[RPBE] ZnTe (F-43m), (110) surface, 17.2 Å film (remark: doubtful: it includes the strain energy of another functional's geometry): surface energy = 0.19 J m⁻²; vs experimental value: surface energy = 0.56 J/m² ((110) face, fracture energy, fracture experiments)
[DFT-PBE] NiPtV (Pmmm, #47), (110) surface, 8.5 Å film (remark: doubtful: it includes the strain energy of another functional's geometry): surface energy = 2.23 J m⁻²